Calculated properties

According to DD-RSH-CAM, Bi on Al's site in Ga3AlP4 (P-43m) (an ordered alloy) has an emission FWHM at 300 K for hole capture in charge state 0 of 0.22 eV.

At the DD-RSH-CAM level, Ag on Dy's site in Dy2O3 (Ia-3) (on the 8a site with 6 O neighbours at a mean 2.28 Å) shows a free-to-bound emission linewidth at 300 K (electron capture in charge state -1) of 0.76 eV.

According to HSE06 hybrid DFT, Sb at the Al position (SbAl) in ordered In0.25Al0.75P (P-43m) (ordered phase of the alloy) has a free-to-bound emission linewidth at 300 K (electron capture in charge state +2) of 0.32 eV.

At the DD-RSH-CAM level, Fe at the Y position (FeY) in yttrium aluminum garnet (Y3Al5O12) (remark: this method missed its lab check on levels) shows an emission FWHM at 300 K for hole capture in charge state -1 of 0.76 eV.